Simulation summary

Co₄Si (cobalt silicide) (I4/m, no. 87), ferromagnetic order / MVS / magnetic moment: 1.27 μB/atom
Pb₃Sn₂CdS₆ (lead tin cadmium sulfide) (C2/m, no. 12) / PBEsol / lowest optical phonon at the zone centre (negative if imaginary): 36.20 cm⁻¹